{"formula": "the gas-phase reaction TeH(NMe2) → TeH + NMe2", "xc": "a collision-limit estimate on CCSD(T)//PBE0-D3(BJ)", "remark": "not checked against measurements; spin-orbit coupling is treated only roughly", "upper limit of log10 k∞ (k∞ in s⁻¹) at 200 °C": -0.8, "upper limit of log10 k∞ (k∞ in s⁻¹) at 300 °C": 2.4, "upper limit of log10 k∞ (k∞ in s⁻¹) at 400 °C": 4.7}
{"formula": "gas-phase reaction NbF4(NHMe) → NbF4 + NHMe", "xc": "a collision-limit estimate on PBE0-D3(BJ)", "remark": "not checked against measurements", "upper limit of log10 k∞ (k∞ in s⁻¹) at 200 °C": -15.3, "upper limit of log10 k∞ (k∞ in s⁻¹) at 300 °C": -9.3, "upper limit of log10 k∞ (k∞ in s⁻¹) at 400 °C": -5.0}